Calculated properties

Within r²SCAN, a silicon–nitrogen divacancy (V_{Si}–V_{N}) in β-Si₃N₄ (on the N site with 3 Si neighbours at a mean 1.73 Å, net spin 0 μB at charge -1 and 1 μB at charge -2, in a metastable form at charge -1) (remark: a lower electronic state was found; one charge is never the lowest (negative U); such values missed their lab check) is found to have a photoluminescence linewidth at 0 K for recombination of a conduction-band electron with the defect in charge state -1 of 0.42 eV. O-site S (S_{O}) in InGaZnO₄ (space group P2/m, No. 10) (with its cations ordered, on the O site with 1 Ga + 3 In neighbours at a mean 2.15 Å, net spin 1 μB at charge +5 and 0 μB at charge +4, in a metastable form at charge +4) was studied in DD-r²SCAN (remark: it has rearranged away from the named sites; one charge is never the lowest (negative U); an unsure charge correction; such values missed their lab check), where its photoluminescence linewidth at 0 K for recombination of a conduction-band electron with the defect in charge state +5 equals 0.66 eV. Hf-site Cu (Cu_{Hf}) in monoclinic HfO₂ (space group P2₁/c, No. 14) (net spin 2 μB at charge -1 and 1 μB at charge -2, in a metastable form at charge -2) was studied in r²SCAN (remark: the spin is unsure; the host also self-traps holes; such values missed their lab check), where its PL band width W(0 K) for hole capture by the -2 state equals 0.46 eV. An interstitial B atom (Bᵢ) in 4H-SiC (net spin 0 μB at charge +3 and 1 μB at charge +2, in a metastable form at charge +3) was studied in HISS (remark: such values missed their lab check), where its photoluminescence linewidth at 0 K for recombination of a conduction-band electron with the defect in charge state +3 equals 0.47 eV.